With LDA, we obtain for GeAt2 (P63mc) an orientationally averaged effective hole mass (harmonic average) of 1.150 mₑ.
With HSE06, we obtain for Cd4S2SeTe (P-4m2) (remark: doubtful) an orientationally averaged effective hole mass (harmonic average) of 0.329 mₑ.
With BLYP, we obtain for NaBiTi2O6 (P4mm) (remark: doubtful) an orientationally averaged effective hole mass (harmonic average) of 1.604 mₑ.
With HSE06, we obtain for Li2Y2SiS6 (Cc) (remark: doubtful) an orientationally averaged effective hole mass (harmonic average) of 1.268 mₑ.
Calculations on Mg2CdZn2Se5 (I-4m2) with r2SCAN yield an orientationally averaged effective hole mass (harmonic average) of 0.412 mₑ.
Calculations on ScBiS3 (R3c) (-1% biaxial strain in the (0001) plane) with SCAN+rVV10 yield an orientationally averaged effective hole mass (harmonic average) of 0.981 mₑ.
With PBEsol+D3(BJ), we obtain for K3SF (Pm-3m) an orientationally averaged effective hole mass (harmonic average) of 0.917 mₑ, a shear modulus (VRH average) of 18.14 GPa, a Hill Young's modulus EH of 45.54 GPa, an elastic modulus C11 of 74.78 GPa and an elastic modulus C12 of 9.13 GPa.
With r2SCAN+rVV10, we obtain for C6H2F4O2 (P21/c) (at 0.5 GPa) (remark: doubtful) an orientationally averaged effective hole mass (harmonic average) of 7.343 mₑ.
Calculations on cubic caesium silver bismuth bromide (at 3 GPa) with PBEsol yield an orientationally averaged effective hole mass (harmonic average) of 0.294 mₑ.
With LDA (VWN), we obtain for Zn3Ga2Se6 (R3) (under biaxial strain of +2% in the (10-10) plane) an orientationally averaged effective hole mass (harmonic average) of 0.348 mₑ.
With r2SCAN, we obtain for ordered Hg0.6Zn0.4S (I-4m2) (-0.5% [001] uniaxial strain) an orientationally averaged effective hole mass (harmonic average) of 0.203 mₑ, a strain energy per atom of 0.075 meV atom⁻¹ and a uniaxial stress (+ tensile, − compressive) of -0.190 GPa.
With rMS-RPBEl, we obtain for carbon diselenide (Pbcn) an orientationally averaged effective hole mass (harmonic average) of 1.043 mₑ.
With LMBJ, we obtain for CaPtO3 (Cmcm) an orientationally averaged effective hole mass (harmonic average) of 2.520 mₑ.
Calculations on Li6UO6 (R-3m) (+2% biaxial strain in the (0001) plane) with PBEsol+U+SOC yield an orientationally averaged effective hole mass (harmonic average) of 2.474 mₑ, a strain energy per atom of 5.087 meV atom⁻¹ and a mean in-plane stress σ∥ (positive = tensile) of 3.482 GPa.
Calculations on an atomically thin sheet of Mo2S2SeTe with r2SCAN+rVV10 (remark: doubtful) yield an orientationally averaged effective hole mass (harmonic average) of 0.650 mₑ.
Calculations on MgWN2 (P63/mmc) (+2% biaxial strain in the (0001) plane, other dimensions held) with r2SCAN yield an orientationally averaged effective hole mass (harmonic average) of 0.366 mₑ, a strain energy per atom of 18.14 meV atom⁻¹ and a mean in-plane stress σ∥ (positive = tensile) of 14.59 GPa.